BaBe3O4 (P-62c) was studied in r2SCAN, where its bulk elastic modulus equals 144 GPa.

Within r2SCAN, monoclinic Bi3 O16 Sn1 Ta3 W1 (C2, no. 5) is found to have a bulk elastic modulus of 101 GPa.

Mn3Pd2 (P2/m) was studied in r2SCAN+rVV10, where its bulk elastic modulus equals 132 GPa.

Within r2SCAN, MnAuBi4 (P21/c) is found to have a bulk elastic modulus of 57 GPa.

Within r2SCAN+rVV10, tetragonal O14 Te12 Th13 (P4/nmm, no. 129) is found to have a bulk elastic modulus of 78 GPa.

tetragonal Al4 As2 Cs1 Ru10 Ti4 (I4/mmm, no. 139) was studied in r2SCAN, where its bulk elastic modulus equals 98 GPa.

Within r2SCAN+U, monoclinic As2 Mn3 O8 (P21/c, no. 14) is found to have a bulk elastic modulus of 76 GPa.

Within r2SCAN, Sc2Rh3Bi2 (I4/mmm) is found to have a bulk elastic modulus of 64 GPa.

Within r2SCAN, hexagonal Co8 Ir15 Zn9 (P-6m2, no. 187) is found to have a bulk elastic modulus of 250 GPa.

Within r2SCAN, tetragonal Ru1 Zn3 (I4/mmm, no. 139) is found to have a bulk elastic modulus of 153 GPa.

cubic Ag1 Al1 Cr4 Te8 (F-43m, no. 216) was studied in PBEsol, where its bulk elastic modulus equals 60 GPa.

tetragonal Ga2 Ge1 P4 Zn1 (I-42m, no. 121) was studied in r2SCAN, where its bulk elastic modulus equals 86 GPa.

Within r2SCAN, monoclinic Re1 Sc2 Si2 (C2/m, no. 12) is found to have a bulk elastic modulus of 128 GPa.

Within r2SCAN, monoclinic Ac1 As1 S1 (C2/m, no. 12) is found to have a bulk elastic modulus of 67 GPa.

tetragonal Ca2 Li1 O4 Tl1 (I4/mmm, no. 139) was studied in r2SCAN+rVV10, where its bulk elastic modulus equals 110 GPa.

Fe4Ir3Al (Immm) was studied in r2SCAN, where its bulk elastic modulus equals 222 GPa.

Within r2SCAN+U, triclinic Gd1 Mn8 O48 Se8 Sr7 (P1, no. 1) is found to have a bulk elastic modulus of 104 GPa.

γ-TiAl was studied in r2SCAN, where its bulk elastic modulus equals 114 GPa. Experiment gives TiAl (γ, P4/mmm) a bulk modulus of 111 GPa.

Sc5Ti3N8 (R-3m) was studied in r2SCAN+rVV10, where its bulk elastic modulus equals 247 GPa.

Y6ZrTe8 (P-1) was studied in r2SCAN, where its bulk elastic modulus equals 52 GPa.

Within r2SCAN+rVV10, hexagonal Nb1 Po2 (P63/mmc, no. 194) is found to have a bulk elastic modulus of 32 GPa.

Within r2SCAN, monoclinic Ba3 Ge1 La2 S4 (Cm, no. 8) is found to have a bulk elastic modulus of 49 GPa.

Within r2SCAN+rVV10, Sr4Th8Sn3Bi4Sb5 (P3m1) is found to have a bulk elastic modulus of 58 GPa.

cubic Bi12 Hf1 O20 (I23, no. 197) was studied in r2SCAN+rVV10, where its bulk elastic modulus equals 66 GPa.

orthorhombic H1 O2 Tl1 (Cmc21, no. 36) was studied in r2SCAN+rVV10, where its bulk elastic modulus equals 71 GPa.

Within r2SCAN+rVV10, orthorhombic Au1 Sb1 Tl1 (Pna21, no. 33) is found to have a bulk elastic modulus of 62 GPa.

Within PBEsol, TiTaAuB (Cmcm) is found to have a bulk elastic modulus of 220 GPa.

monoclinic Al2 As1 Li1 S4 Zn2 (C2, no. 5) was studied in r2SCAN, where its bulk elastic modulus equals 63 GPa.

Within r2SCAN, tetragonal As2 Cu3 Mn1 (P4mm, no. 99) is found to have a bulk elastic modulus of 105 GPa.

rhombohedral Ca1 Hf2 N2 (R-3m, no. 166) was studied in r2SCAN, where its bulk elastic modulus equals 135 GPa.

Within r2SCAN, AlW2O6 (P-1) is found to have a bulk elastic modulus of 270 GPa.

Within r2SCAN, Dy3Ni13B2 (P6/mmm) is found to have a bulk elastic modulus of 172 GPa.